DFT results

Task: estimate the r2SCAN result for La3Ga2Si (Pnma).
Answer: magnetic moment 0.18 μB/atom